First-principles data

[rev-vdW-DF2] Co(C2H4)Cl adsorbed on the Co (0001) facet: r(Co–Cl) within the adsorbate = 2.20 Å